Q: What does DD-r²SCAN give for a substitutional Se atom (SeSi) in diamond cubic silicon [#227] (in its lowest form at each charge)?
A: The principal value of the isotropic elastic dipole tensor, P, for q = +2 and E_F = E_VBM (positive = expansive) is 3.5 eV.

Task: estimate the DFT-r2SCAN result for substitutional Co on the Ni site (CoNi) in β-nickel monoaluminide (remark: not checked against measurements).
Answer: one third of the trace of the isotropic elastic dipole tensor, Tr(P)/3 (positive if the defect expands the lattice) 0.2 eV

Q: What does DFT-PBEsol give for a substitutional Pd atom (PdW) in body-centered cubic tungsten (remark: this method missed its lab check)?
A: The one third of the trace of the isotropic elastic dipole tensor, Tr(P)/3 (positive if the defect expands the lattice) is -1.3 eV.

Task: estimate the RPBE result for a substitutional Si atom (SiAg) in cubic elemental silver [#225] (remark: the same calculation in PBEsol missed its lab check).
Answer: one third of the trace of the isotropic elastic dipole tensor, Tr(P)/3 (positive if the defect expands the lattice) -2.1 eV

Q: What does DFT-HSE06 give for substitutional Zn on the Si site (ZnSi) in 3C-silicon carbide [#216] (in its lowest form at each charge) (remark: not checked against measurements)?
A: The principal value of the isotropic elastic dipole tensor, P, for q = -2 and E_F = E_VBM (positive = expansive) is 8.7 eV.